crystal & space group & method & result \\
\hline
Fe4NbTi & F-43m & r²SCAN & imaginary part of the interband dielectric function at 3 eV 20; imaginary part of the interband dielectric function at 5 eV 8.3 \\
NbTiGeC & P-6m2 & r²SCAN & imaginary part of the interband dielectric function at 3 eV 15; imaginary part of the interband dielectric function at 5 eV 13 \\
Zn2CuBa & R3m & r²SCAN & imaginary part of the interband dielectric function at 0.5 eV 40; imaginary part of the interband dielectric function at 0.75 eV 32; imaginary part of the interband dielectric function at 1 eV 18; imaginary part of the interband dielectric function at 1.25 eV 15; imaginary part of the interband dielectric function at 1.5 eV 20; imaginary part of the interband dielectric function at 2 eV 9.4 \\
Y5CaSe6 & C2/m & r²SCAN & imaginary part of the interband dielectric function at 3 eV 1.1; imaginary part of the interband dielectric function at 5 eV 6.5 \\
NbNi4Zn3 & R-3m & r²SCAN & imaginary part of the interband dielectric function at 0.5 eV 63; imaginary part of the interband dielectric function at 0.75 eV 47; imaginary part of the interband dielectric function at 1 eV 28; imaginary part of the interband dielectric function at 1.25 eV 21; imaginary part of the interband dielectric function at 1.5 eV 23; imaginary part of the interband dielectric function at 2 eV 35 \\
Zn2Pt2Ca3As4 & P-3m1 & r²SCAN & imaginary part of the interband dielectric function at 3 eV 12; imaginary part of the interband dielectric function at 5 eV 7.5 \\
AlGa2Au4Ca & R-3m & r²SCAN & imaginary part of the interband dielectric function at 3 eV 9.3; imaginary part of the interband dielectric function at 5 eV 3.9 \\
Zr6RhAl2 & P-62m & r²SCAN & imaginary part of the interband dielectric function at 3 eV 15; imaginary part of the interband dielectric function at 5 eV 9.2 \\
LaAgAl2Si & Imm2 & r²SCAN & imaginary part of the interband dielectric function at 3 eV 18; imaginary part of the interband dielectric function at 5 eV 8.0 \\
Mo3CsTe3 & P6_3/m & r2SCAN+rVV10 & imaginary part of the interband dielectric function at 3 eV 11; imaginary part of the interband dielectric function at 5 eV 9.5 \\
CoHfLa & P4/nmm & r²SCAN & imaginary part of the interband dielectric function at 3 eV 18; imaginary part of the interband dielectric function at 5 eV 8.3 \\
ordered YTe0.8Se0.2 & I4/mmm & r2SCAN+rVV10 & imaginary part of the interband dielectric function at 0.5 eV 16; imaginary part of the interband dielectric function at 0.75 eV 18; imaginary part of the interband dielectric function at 1 eV 14; imaginary part of the interband dielectric function at 1.25 eV 14; imaginary part of the interband dielectric function at 1.5 eV 11; imaginary part of the interband dielectric function at 2 eV 5.8 \\
TiHfSbAs & P-3m1 & r²SCAN & imaginary part of the interband dielectric function at 3 eV 15; imaginary part of the interband dielectric function at 5 eV 9.8 \\
Y3Pd4Zn7 & C2/m & r²SCAN & imaginary part of the interband dielectric function at 3 eV 7.6; imaginary part of the interband dielectric function at 5 eV 5.4 \\
B2 ReTi & - & r²SCAN & imaginary part of the interband dielectric function at 3 eV 18; imaginary part of the interband dielectric function at 5 eV 15 \\
Heusler GaNbNi2 & Fm-3m & r²SCAN & imaginary part of the interband dielectric function at 0.5 eV 32; imaginary part of the interband dielectric function at 0.75 eV 32; imaginary part of the interband dielectric function at 1 eV 29; imaginary part of the interband dielectric function at 1.25 eV 19; imaginary part of the interband dielectric function at 1.5 eV 13; imaginary part of the interband dielectric function at 2 eV 19 \\
Mg2Pt4Al3 & Cmce & r²SCAN & imaginary part of the interband dielectric function at 0.5 eV 108; imaginary part of the interband dielectric function at 0.75 eV 75; imaginary part of the interband dielectric function at 1 eV 53; imaginary part of the interband dielectric function at 1.25 eV 34; imaginary part of the interband dielectric function at 1.5 eV 25; imaginary part of the interband dielectric function at 2 eV 14 \\
Y4BS3 & Cmmm & r²SCAN & imaginary part of the interband dielectric function at 3 eV 4.3; imaginary part of the interband dielectric function at 5 eV 5.4 \\
Ni5Co & P-6m2 & r²SCAN & imaginary part of the interband dielectric function at 3 eV 12; imaginary part of the interband dielectric function at 5 eV 4.0 \\
ZnCuTi4 & P4/mmm & r²SCAN & imaginary part of the interband dielectric function at 0.5 eV 42; imaginary part of the interband dielectric function at 0.75 eV 30; imaginary part of the interband dielectric function at 1 eV 39; imaginary part of the interband dielectric function at 1.25 eV 36; imaginary part of the interband dielectric function at 1.5 eV 28; imaginary part of the interband dielectric function at 2 eV 29 \\
Rh5YP2 & Immm & r²SCAN & imaginary part of the interband dielectric function at 3 eV 15; imaginary part of the interband dielectric function at 5 eV 7.6 \\
Ni4CaAs3 & P4/mmm & r²SCAN & imaginary part of the interband dielectric function at 0.5 eV 43; imaginary part of the interband dielectric function at 0.75 eV 32; imaginary part of the interband dielectric function at 1 eV 24; imaginary part of the interband dielectric function at 1.25 eV 18; imaginary part of the interband dielectric function at 1.5 eV 19; imaginary part of the interband dielectric function at 2 eV 12 \\
Sn3Sb8 & R-3m & r2SCAN+rVV10 & imaginary part of the interband dielectric function at 0.5 eV 137; imaginary part of the interband dielectric function at 0.75 eV 138; imaginary part of the interband dielectric function at 1 eV 128; imaginary part of the interband dielectric function at 1.25 eV 108; imaginary part of the interband dielectric function at 1.5 eV 57; imaginary part of the interband dielectric function at 2 eV 29 \\
MoNi4 & I4/m & r²SCAN & imaginary part of the interband dielectric function at 3 eV 22; imaginary part of the interband dielectric function at 5 eV 6.6 \\
Sn3PdRu2Sc3 & P-62m & r²SCAN & imaginary part of the interband dielectric function at 0.5 eV 44; imaginary part of the interband dielectric function at 0.75 eV 13; imaginary part of the interband dielectric function at 1 eV 17; imaginary part of the interband dielectric function at 1.25 eV 27; imaginary part of the interband dielectric function at 1.5 eV 21; imaginary part of the interband dielectric function at 2 eV 17 \\
Au3Pt5 & Cmmm & r²SCAN & imaginary part of the interband dielectric function at 0.5 eV 120; imaginary part of the interband dielectric function at 0.75 eV 61; imaginary part of the interband dielectric function at 1 eV 41; imaginary part of the interband dielectric function at 1.25 eV 32; imaginary part of the interband dielectric function at 1.5 eV 26; imaginary part of the interband dielectric function at 2 eV 19 \\
Sn3ZnSb4 & R3m & r2SCAN+rVV10 & imaginary part of the interband dielectric function at 3 eV 18; imaginary part of the interband dielectric function at 5 eV 8.2 \\
Zn4Ag8Ba & I4/mmm & r²SCAN & imaginary part of the interband dielectric function at 3 eV 3.8; imaginary part of the interband dielectric function at 5 eV 4.6 \\
Ga4IrRu2Sr & R-3m & r²SCAN & imaginary part of the interband dielectric function at 3 eV 12; imaginary part of the interband dielectric function at 5 eV 5.7 \\
SnCu2Te3 & Imm2 & r2SCAN+rVV10 & imaginary part of the interband dielectric function at 0.5 eV 8.1; imaginary part of the interband dielectric function at 0.75 eV 10; imaginary part of the interband dielectric function at 1 eV 12; imaginary part of the interband dielectric function at 1.25 eV 14; imaginary part of the interband dielectric function at 1.5 eV 10; imaginary part of the interband dielectric function at 2 eV 7.0 \\
Pt7HfGe2 & I4/mmm & r²SCAN & imaginary part of the interband dielectric function at 3 eV 19; imaginary part of the interband dielectric function at 5 eV 8.9 \\
SnAu2Ag4 & C2/m & r²SCAN & imaginary part of the interband dielectric function at 3 eV 7.8; imaginary part of the interband dielectric function at 5 eV 4.1 \\